[Sn(SO₄)₂(H₂O)₂]²⁻ anion in water, seesaw, singlet, ligand bound by 2 sulfuryl O; ligand, in any protonation state: sulfate by B3LYP-D4/C-PCM with 12 explicit outer waters → mean bond length from Sn to the ligand's sulfuryl O 2.249 Å, average Sn–Ow bond distance 2.429 Å, no. of H-bonds donated to outer H₂O 2, count of accepted hydrogen bonds from outer-sphere water 11